First-principles data

Ta at the Σ5 (310)[001] symmetric tilt grain boundary in fcc Rh (substituting for Rh, 4.38 solute atoms per nm²) was studied in LAK + Landauer transport (remark: the same calculation in r2SCAN missed its lab check on pure metals' clean boundaries; may not be converged), where its change in specific resistance relative to the clean grain boundary equals 0.16 fΩ m², its resistance–area product (RA) equals 0.662 fΩ m², its average reflection probability R equals 61.2 % and its Landauer G/A equals 0.9244 ×10¹⁵ S/m².
Ge_Sn in rutile SnO2 [P4_2/mnm] (neutral defect, directionally averaged) was studied in PBEsol (partly with r²SCAN force constants) + T-matrix and Boltzmann transport (remark: the same calculation in r2SCAN missed its lab check), where its k_L (300 K, defect conc. 1e17 cm⁻³) equals 38.4 W/(m·K), its lattice component of the thermal conductivity at 300 K with 1 × 10¹⁸ defects per cm³ equals 38.3 W/(m·K), its lattice thermal conductivity at 300 K for a defect concentration of 1 × 10¹⁹ cm⁻³ equals 37.9 W/(m·K), its lattice thermal conductivity (LTC) with 1 × 10^20 defects/cm^3 at T = 300 K equals 34.8 W/(m·K) and its k_L (300 K, defect conc. 1e21 cm⁻³) equals 23.1 W/(m·K).
Within transition-state theory with Eckart tunneling on CCSD(T)//ωB97X-D3(BJ), the gas-phase conversion of SiH2I2 to SiH3SiHI2 via silylation by SiH4 with release of H2 (remark: not checked against measurements; its basis overbinds saddles with such heavy atoms, so the barrier is probably too low) is found to have a decadic logarithm of the reaction rate constant in cm³ per molecule per second at 100 °C in the high-pressure limit of -51.5, a decadic logarithm of the reaction rate constant in cm³ per molecule per second at 200 °C in the high-pressure limit of -43.4, a decadic logarithm of the reaction rate constant in cm³ per molecule per second at 300 °C in the high-pressure limit of -38.1 and a decadic logarithm of the reaction rate constant in cm³ per molecule per second at 400 °C in the high-pressure limit of -34.3.
gaseous Zr(NH2)(NMe2)2 (name: amidobis(dimethylamido)zirconium) was studied in binary-encounter-Bethe (BEB) theory on Hartree-Fock orbitals with an ωB97M-V threshold (remark: not checked against measurements; Hartree-Fock's electronic state may differ from DFT's), where its total electron-impact ionization cross section at 50 eV equals 22.1 Å², its total electron-impact ionization cross section at 70 eV equals 23.3 Å², its total electron-impact ionization cross section at 100 eV equals 22.6 Å², its total electron-impact ionization cross section at 200 eV equals 18.0 Å², its total electron-impact ionization cross section at 500 eV equals 10.5 Å² and its total electron-impact ionization cross section at 1000 eV equals 6.39 Å².
One H2O molecule in hydrogenated amorphous silicon carbonitride (SiCN:H) with 39% H (modelled as Si36N22C28H54) (at one cell's lowest site, centred 2.08 Å from the nearest atom of the undisturbed glass, closest contact H to H 1.69 Å, at rest) was studied in r²SCAN+rVV10 (remark: the glass is a bond-switching model; for the intact gas, which may also react with the glass), where its QTAIM charge of the molecule equals -0.01 e, its longest molecular bond length equals 0.973 Å, its displacement of the most displaced atom of the amorphous host equals 0.32 Å and its strain energy stored in the glass equals 0.04 eV.
Within HSE06, Mg_i in B-Ta2O5 (remark: this charge state isn't settled) is found to have a nearest-neighbor Mg-O distance (charge state +2) of 1.96 Å.
Within BEEF-vdW on rescaled rev-vdW-DF2 geometries, Ru_Co in CoSi2(110) (Co/Si-terminated, site depth 3.8 Å) (remark: the same calculation in rev-vdW-DF2 missed its lab check on pure metals) is found to have a substitution energy ΔE_sub (Ru source: solid Ru, Co sink: bulk ferromagnetic Co) of 0.77 eV.
tetragonal B2 Cr1 Ta2 [P4/mbm] (cell and coordinates from the r²SCAN meta-GGA) was studied in PBEsol, where its Sharvin conductance per unit area through the (001) plane equals 0.341 ×10¹⁵ S/m², its Sharvin conductance per unit area through the (100) plane equals 0.227 ×10¹⁵ S/m², its Sharvin conductance per unit area through the (110) plane equals 0.240 ×10¹⁵ S/m², its Sharvin conductance per unit area through the (101) plane equals 0.328 ×10¹⁵ S/m² and its Sharvin conductance per unit area through the (111) plane equals 0.319 ×10¹⁵ S/m².
tetragonal Ge2 La1 Pd2 [I4/mmm] (cell and coordinates from the r²SCAN meta-GGA) was studied in r²SCAN with spin–orbit coupling + Boltzmann transport with a constant mean free path (remark: not checked against measurements), where its orbital MR (B ⊥ I, Bλ = 100 T nm, three-axis average) equals 0.64 %, its orbital MR (B ⊥ I, Bλ = 1000 T nm, three-axis average) equals 20 %, its three-axis-averaged longitudinal orbital magnetoresistance at Bλ = 100 T·nm equals 0.20 % and its three-axis-averaged longitudinal orbital magnetoresistance at Bλ = 1000 T·nm equals 7.6 %.
phenol adsorbed on a free monolayer of MoS2 (adsorbed without dissociation, 0.72/nm²) was studied in r²SCAN+rVV10, where its deformation energy of the surface equals 0.00 eV, its adsorbate strain energy (distortion/interaction analysis) equals 0.00 eV, its interaction energy of adsorbate and substrate frozen in their adsorbed geometries equals -0.58 eV and its nonlocal dispersion contribution to the adsorption energy equals -0.39 eV.
the second intermediate in the aqueous cleavage of the B-O bond of B(OH)F-OSi(OH)3 (a cluster model of borosilicate glass) by acid hydrolysis with H3O⁺ (3 further explicit waters, etchant at 1 mol/L, associative path; at this point: adduct) was studied in ωB97M-V/SMD//B3LYP-D4, where its bond order (Wiberg) of the B–O linkage to the departing fragment equals 0.54, its charge of the central B in Knizia's intrinsic atomic orbital scheme equals 0.98 e and its intrinsic atomic orbital (IAO) charge of the departing oxygen equals -0.80 e.
Within rev-vdW-DF2, the reaction MoO(NH)(OH)* → MoO(H2O)N* on Mo/N-terminated β-Mo2N(001) (remark: this method puts whole depositions too far uphill) is found to have a surface reaction energy ΔE, each adsorbate in its own cell of 0.98 eV.
The Mg_Ga–H_i pair in wurtzite GaN [P6_3mc] (charge 0, Cs symmetry, local vibrational mode: the 2nd highest of 4, a bend or wag of H across its bond to N) was studied in RPBE at r²SCAN's lattice, where its vibrational frequency in the harmonic approximation equals 1005 cm-1.
Within harmonic transition-state theory on rev-vdW-DF2, SiH3Cl(ads) → SiH3(ads) + Cl(ads) on TiSi(210) (Si termination, b < c < a setting) (remark: this method missed its lab check on barriers) is found to have a log10 of the forward rate constant in s⁻¹ at 200 °C of 12.3, a log10 of the forward rate constant in s⁻¹ at 300 °C of 12.4, a log10 of the forward rate constant in s⁻¹ at 400 °C of 12.4, a log10 of the reverse rate constant in s⁻¹ at 300 °C, per site at unit coverages of 9.9 and a base-10 logarithm of the reactive sticking coefficient at 300 °C of 0.0.
an O vacancy near the interface of amorphous SiO2 on amorphous InGaZnO4 (0.1 Å into the amorphous SiO2 from interface 2, at a site bonded to 2 In + 1 Si, Fermi level at the VBM of amorphous InGaZnO4, against O2 molecules) was studied in r2SCAN (remark: one site in one model; a nearby site is lower; a lower state of another sort isn't counted; not checked against measurements), where its formation energy of the +2 charge state equals 2.84 eV.
the gas-phase reaction CrCl4 → CrCl3 + Cl was studied in PBE0-D3(BJ), where its initial-state Cr-Cl bond length for the ligand that is lost equals 2.097 Å, its total Wiberg-Mayer bond index to the leaving ligand equals 0.98, its k_rel (relaxed force constant) of the bond undergoing dissociation equals 280 N/m, its net charge on the dissociating ligand in the undissociated reactant from Bader analysis equals -0.43 e and its vertical bond dissociation energy, electronic energy only equals 260 kJ mol⁻¹.
Bis(ethylbenzene)molybdenum adsorbed on a full inhibitor layer of acetic acid (bound by AcOH + NH2* → C2H3O2* + NH3; 4.3 per nm²), less one molecule per cell, on a-Si3N4 with 4.3 NH2/nm² and 4.3 NH/nm² (lateral cell area: 1.16 nm²) was studied in transition-state theory on optB88-vdW//r²SCAN+rVV10 (remark: not checked against measurements; one patch of a glass that a learned potential made; the slab has a lower form; with estimated vibrations), where its molecular desorption activation energy from the local Arrhenius slope at 250 °C equals 1.22 eV, its log10(k_des/s⁻¹) for molecular desorption at 150 °C equals 3.9, its log10(k_des/s⁻¹) for molecular desorption at 250 °C equals 6.7 and its log10(k_des/s⁻¹) for molecular desorption at 350 °C equals 8.5.
(0001)-oriented wurtzite AlN between short-circuited (110)-oriented NiAl electrodes (8 cation layers thick, CsCl-type NiAl strained to match the film, abrupt interfaces, single domain) was studied in PBEsol on r²SCAN+rVV10 geometries (remark: the same calculation in r2SCAN+rVV10 missed its lab check; the electrode is strained by up to 6.0%; includes any change in the interface's bonding), where its n-type Schottky barrier for P away from the electrode relative to P toward it equals -0.41 eV.
Within binary-encounter-Bethe (BEB) theory on Hartree-Fock orbitals with an ωB97M-V threshold, gaseous CrCp2 (name: bis(cyclopentadienyl)chromium) (remark: not checked against measurements; Hartree-Fock's electronic state may differ from DFT's) is found to have a maximum total EI cross section of 25.0 Å² and an electron ionization (EI) cross-section peak energy of 76 eV.
Within harmonic transition-state theory on r²SCAN+rVV10//rev-vdW-DF2, the reaction MoO2Cl2* → MoOCl2* + O* on Mo(110) precovered with 14.3 Zn per nm² (1.12 nm² cell) (remark: the same calculation in rev-vdW-DF2 missed its lab check on clean surfaces' barriers; may be too fast, as any rise to the separated fragments isn't counted) is found to have a log10 of the forward rate constant in s⁻¹ at 200 °C of -2.2, a log10 of the forward rate constant in s⁻¹ at 300 °C of 0.4, a log10 of the forward rate constant in s⁻¹ at 400 °C of 2.2 and a base-10 logarithm of the reactive sticking coefficient at 300 °C of -1.2.
Within r²SCAN+rVV10, the reaction O-H* + Ru(EtCp)(NC4H4) → O-Ru(NC4H4)* + EtCpH (Ru(EtCp)(NC4H4) = (ethylcyclopentadienyl)(pyrrolyl)ruthenium) on OH-terminated amorphous HfO2 (6.7 OH nm⁻²) (lateral cell area: 1.19 nm²) (remark: one patch of a glass that a learned potential made) is found to have a length of the Ru-O bond created by the reaction, measured in the product of 2.14 Å.
Si_i in 4H-SiC (4H polytype, charge +3, spin 1/2, about C3v symmetry, nucleus: Si with 4 C at 1.83 to 2.06 Å and 1 Si at 2.36 Å, 2.36 Å from the atom with the most spin, mean of 3 alike) was studied in PBEsol on HSE06 geometries (remark: this charge is never the stable one; the isotropic part lacks core polarization), where its A_iso(²⁹Si) equals -54.2 MHz and its ²⁹Si dipolar hyperfine coupling T (A∥ = a_iso + 2T) equals -0.20 MHz.
The reaction C4H11O3Si* + H* → Si(nBu)(OH)3 at a full inhibitor layer of butyltrihydroxysilane (bound by Si(nBu)(OH)3 + H* → SiC4H11O2* + H2O; 2.8 per nm²) on amorphous SiO2 with 4.1 OH per nm² (1.45 nm² cell) was studied in r²SCAN+rVV10 (remark: one patch of a glass that a learned potential made; the saddle covers only part of the step; the slab has a lower form), where its d_TS(H–O) of the bond formed in the reaction equals 0.96 Å, its d_TS(O–Si) of the bond formed in the reaction equals 1.68 Å, its d_TS(O–H) of the bond cleaved in the reaction equals 2.01 Å, its d_TS(O–Si) of the bond cleaved in the reaction equals 2.57 Å, its lower bound for the imaginary normal-mode frequency of the first-order saddle point equals 85 cm-1 and its ΔE_ZPE‡ equals -0.06 eV.
the reaction Ir(CH2CHCH2)(CO)3* → Ir(CH2CHCH)(CO)3* + H* on Si-terminated IrSi(011) (axes b < a < c) was studied in rev-vdW-DF2 (remark: this method missed its lab check), where its energy barrier for the surface reaction from the adsorbed initial state equals 1.72 eV and its apparent activation barrier, referenced to the gas-phase reactant equals -1.22 eV.